DFT results

[r²SCAN0] MnB₄ (space group #14) (remark: in its own antiferromagnetic order): magnetic moment = 0.0 μB/atom
[optB88-vdW] KOs₂O₆ (space group #227): magnetic moment = 0.0 μB/atom
[optB86b-vdW] beta-MnS (remark: in its own antiferromagnetic order): magnetic moment = 0.0 μB/atom
[rVV10] L21 Ru₂VSi (remark: in its own antiferromagnetic order): magnetic moment = 0.0 μB/atom
[revPBE+D3] C14 TaFe₂: magnetic moment = 0.1 μB/atom
[LAK] pyrite FeS2 (space group Pa-3) (remark: in its own antiferromagnetic order): magnetic moment = 0.0 μB/atom
[r²SCAN+D3] jamesonite (Pb₄FeSb₆S₁₄) (remark: D3 may have made this false; in its own antiferromagnetic order): magnetic moment = 0.0 μB/atom
[r²SCAN+D4] cubic Laves phase GdAl₂: magnetic moment = 2.5 μB/atom [experiment: saturation moment per atom = 2.32 μB (C15)]
[revPBE+D3] L12 YPd3 (space group Pm-3m): magnetic moment = 0.0 μB/atom
[PBE+D3] half-Heusler TiCoSb: magnetic moment = 0.0 μB/atom
[vdW-DF2] MoPt2-type VPt₂: magnetic moment = 0.0 μB/atom
[HSE06+D3] cubic FeV₂O₄ (remark: D3 may have made this false): magnetic moment = 1.1 μB/atom [experiment: saturation moment per atom = 0.151 μB (spinel)]
[rVV10] Th3Si2 (space group P4/mbm): magnetic moment = 0.0 μB/atom
[GGA-PBE] KYbW₂O₈ (space group #15): magnetic moment = 0.1 μB/atom
[MS2] 1T-TiTe2 (space group P-3m1): magnetic moment = 0.0 μB/atom
[r²SCAN0] L12 LuPt₃: magnetic moment = 0.0 μB/atom